Calculated properties

With optB88-vdW//r2SCAN+rVV10, we obtain for the reaction Si3H8 → Si2H5* + SiH3* on pristine Si(100) with tilted dimers in a p(2×2) arrangement (A = 1.18 nm² per cell) (remark: r2SCAN+rVV10 missed its lab check on barriers; a higher saddle may lie on the way; a lower path may exist) an E$_{TS}$ − E(separated reactants) of -0.75 eV and a maximum activation energy from any minimum along the reaction path of 1.63 eV. Calculations on the reaction Hf(NEtMe)4 → C12H31HfN4* + H* (by C-H scission; Hf(NEtMe)4 = tetrakis(ethylmethylamido)hafnium) at a full inhibitor layer of pyridine (bound by pyridine → pyridine*; 2.5 per nm²), less one molecule per cell, on bare Ru(0001) surface (A = 1.57 nm² per cell) with r2SCAN+rVV10 (remark: not checked against measurements) yield an E$_{TS}$ − E(separated reactants) of -0.73 eV, an E$_{TS}$ − E$_{IS}$, with the adsorbed state as initial state (IS) of 0.68 eV, a transition-state energy difference between the inhibited and uninhibited surfaces (inhibited − uninhibited, each at its best site) of 2.73 eV and an energy change of reaction from isolated reactants to adsorbed products of -1.28 eV. With PBE0-D3(BJ) on r2SCAN+rVV10 geometries, we obtain for the reaction Si-CH3 + NH3 → Si-NH2 + CH4 of one molecule with one Si-CH3 bond in organosilicate glass (SiCOH) with CH3/Si = 2/3 (Si$_{27}$C$_{18}$O$_{45}$H$_{54}$ model) (single site chosen for a low-energy product: bond length 1.83 Å, Si under attack with 3 O and 1 C neighbors, departing C with 3 H and 1 Si neighbors and angles to the bond of 110°, 111° and 113°) (remark: barely checked against measurements; the glass is a bond-switching model; probably about 0.2 eV too low, to judge by coupled cluster on molecules) a relative TS energy ΔE$_{TS}$ (w.r.t. the gas-phase reactant and guest-free glass) of 2.00 eV and an activation energy E$_a$ from the lowest-energy pre-reaction state at the bond of 2.21 eV. Calculations on the reaction O-H* + Ta(NMe2)5 → O-Ta(NMe2)4* + HNMe2 (Ta(NMe2)5 = pentakis(dimethylamido)tantalum) at a full inhibitor layer of bis(dimethylamino)dimethylsilane (bound by SiMe2(NMe2)2 + H* → SiC4H12N* + C2H7N; 2.1 per nm²) on amorphous SiO2 with 4.1 OH per nm² (1.45 nm² cell) with rev-vdW-DF2//r2SCAN+rVV10 (remark: not checked against measurements; an unconfirmed saddle; one patch of a glass that a learned potential made; the slab has a lower form) yield an E$_{TS}$ − E(separated reactants) of 0.61 eV, an E$_{TS}$ − E$_{IS}$, with the adsorbed state as initial state (IS) of 1.37 eV and a transition-state energy difference between the inhibited and uninhibited surfaces (inhibited − uninhibited, each at its best site) of 1.71 eV. Calculations on the reaction [C2H3O2]* + HfCp(NMe2)3 → NMe2* + [C2H3O2]Hf(C5H5)(NMe2)2* (HfCp(NMe2)3 = (cyclopentadienyl)tris(dimethylamido)hafnium) at a full inhibitor layer of acetic acid (bound by AcOH → C2H3O2* + ½ H2; 6.7 per nm²) on bare Cu(111) surface (A = 1.48 nm² per cell) with r2SCAN+rVV10 (remark: not checked against measurements; a surface atom is drawn up, over an unknown barrier; from a constrained structure, not a true saddle) yield an E$_{TS}$ − E(separated reactants) of 2.17 eV and an E$_{TS}$ − E$_{IS}$, with the adsorbed state as initial state (IS) of 2.73 eV. With HSE06-D3(BJ)//r2SCAN+rVV10, we obtain for the reaction N-H* + Hf(NMe2)4 → N-Hf(NMe2)3* + HNMe2 (Hf(NMe2)4 = tetrakis(dimethylamido)hafnium) at a full inhibitor layer of butyltrihydroxysilane (bound by Si(nBu)(OH)3 + NH2* → SiC4H11O3* + NH3; 3.4 per nm²), less one molecule per cell, on a-Si$_3$N$_4$ slab terminated by NH$_2$ (4.3 nm⁻²) and NH (4.3 nm⁻²) (A = 1.16 nm² per cell) (remark: not checked against measurements; an unconfirmed saddle; its edge-sharing tetrahedra may be unusually reactive; one patch of a glass that a learned potential made; the reference layer relaxed to a lower form; the slab has a lower form) an E$_{TS}$ − E(separated reactants) of 0.29 eV, an E$_{TS}$ − E$_{IS}$, with the adsorbed state as initial state (IS) of 1.57 eV and a transition-state energy difference between the inhibited and uninhibited surfaces (inhibited − uninhibited, each at its best site) of 1.22 eV. With optB88-vdW//r2SCAN+rVV10, we obtain for the reaction [C2H5O]* + MoO2Cl2 → Cl* + [C2H5O]MoO2Cl at a full inhibitor layer of ethanol (bound by EtOH + OH* → C2H5O* + H2O; 5.9 per nm²) on a-HfO$_2$ (6.7 OH/nm²) (A = 1.19 nm² per cell) (remark: not checked against measurements; from a constrained structure, not a true saddle; one patch of a glass that a learned potential made; the constraint may raise the top) an E$_{TS}$ − E(separated reactants) of -0.20 eV and an E$_{TS}$ − E$_{IS}$, with the adsorbed state as initial state (IS) of 0.50 eV. With rev-vdW-DF2//r2SCAN+rVV10, we obtain for the reaction HfCp(NMe2)3 → C11H22HfN3* + H* (by C-H scission; HfCp(NMe2)3 = (cyclopentadienyl)tris(dimethylamido)hafnium) at a full inhibitor layer of pyridine (bound by pyridine → C5H4N* + ½ H2; 4.7 per nm²) on bare W(110) surface (A = 1.48 nm² per cell) (remark: not checked against measurements) an E$_{TS}$ − E(separated reactants) of 2.45 eV, an E$_{TS}$ − E$_{IS}$, with the adsorbed state as initial state (IS) of 3.05 eV and a transition-state energy difference between the inhibited and uninhibited surfaces (inhibited − uninhibited, each at its best site) of 5.12 eV.